Computed values

- BAl<sub>4</sub>AsSb<sub>4</sub> (No. 44): DFT-HSE06 theoretical E<sub>g</sub> (direct) 0.508 eV
- HfZrSn<sub>2</sub>S<sub>8</sub> (No. 10), applied [100]–[010] shear of +2.25%: SCAN+rVV10 theoretical E<sub>g</sub> (direct) 0.937 eV
- Ba<sub>4</sub>AsTe<sub>2</sub>I (No. 139), lattice fixed to that of Ba<sub>4</sub>SbTe<sub>2</sub>I: DFT-HSE06 theoretical E<sub>g</sub> (direct) 1.558 eV, direction-averaged hole mass m<sub>h</sub> (harmonic mean) 0.574 m₀
- Ag2InBiI6 (R3): LC-ωPBE theoretical E<sub>g</sub> (direct) 7.226 eV
- In<sub>2</sub>GaAlN<sub>4</sub> (No. 44), -1% (001) biaxial strain: DFT-r2SCAN theoretical E<sub>g</sub> (direct) 0.901 eV
- In<sub>4</sub>Al<sub>2</sub>Sb<sub>3</sub>As<sub>3</sub> (No. 115): DFT-HSE06 theoretical E<sub>g</sub> (direct) 0.501 eV
- C<sub>4</sub>H<sub>7</sub>BrINTe<sub>2</sub> (No. 9), ε_[001] = +2%, uniaxial: r2SCAN+SOC theoretical E<sub>g</sub> (direct) 2.175 eV
- Pb2SnO4 (I4/mmm), at 12 GPa: DFT-HSE06 theoretical E<sub>g</sub> (direct) 3.013 eV
- InGaO<sub>3</sub> II, applied [11-20]–[0001] shear of +3.38%: DD-r2SCANH theoretical E<sub>g</sub> (direct) 4.332 eV; vs observed: unstrained InGaO3 (β-Ga2O3 type, C2/m): band gap = 3.3 eV (approximate)
- AgNCO (No. 63), at p = 2 GPa: EV93 theoretical E<sub>g</sub> (direct) 2.307 eV
- GaIn<sub>3</sub>AlN<sub>5</sub> (No. 160), lattice fixed to that of ScIn<sub>3</sub>AlN<sub>5</sub>: HISS theoretical E<sub>g</sub> (direct) 1.813 eV
- SNF3 (Pnma): r2SCAN+D3(BJ) theoretical E<sub>g</sub> (direct) 4.915 eV